Relaxed structures from a DFT study of the aqueous cleavage of the Si-N bond of Si(NHSiH3)2(OH)-NHSiH3 (a cluster model of silicon nitride) by HF with H3PO4; 3 further explicit waters, its parts already together

They can include metastable forms and fragments. Learned potentials proposed many of the starting structures.

An intermediate (1 F, 23 H, 3 N, 8 O, 1 P and 4 Si atoms, singlet), relaxed in B3LYP-D4 in a continuum of water:
40
pbc="F F F"
O 1.809 -1.058 0.295
Si 0.864 0.161 -0.309
N 0.922 0.955 -1.822
Si 0.005 0.527 -3.239
N 2.289 1.345 0.434
Si 3.989 0.869 0.023
N -0.322 0.94 0.915
Si -1.107 2.494 0.388
F -4.021 -0.008 0.089
O -2.175 -1.321 0.828
P -1.209 -2.028 -0.127
O -0.257 -2.967 0.556
O -1.999 -2.798 -1.254
O -0.407 -0.901 -0.886
O 1.363 0.499 3.146
O 0.423 -2.102 3.142
O -3.897 -1.32 -2.309
H 1.375 -1.935 0.314
H 1.574 1.725 -1.961
H 0.269 -0.855 -3.708
H -1.455 0.697 -3.061
H 0.453 1.466 -4.301
H 2.13 2.333 0.201
H 3.994 0.255 -1.317
H 4.787 2.115 0.02
H 4.463 -0.051 1.071
H 0.149 1.035 1.841
H -1.887 2.19 -0.822
H -1.965 2.924 1.509
H -0.016 3.454 0.136
H -4.105 -0.763 -1.527
H -3.209 -0.579 0.415
H 0.188 -2.439 2.245
H 2.197 1.286 1.462
H 1.067 -0.445 3.199
H 1.196 0.877 4.021
H -1.084 0.252 1.09
H 1.056 -2.746 3.493
H -2.737 -2.265 -1.696
H -4.71 -1.816 -2.494
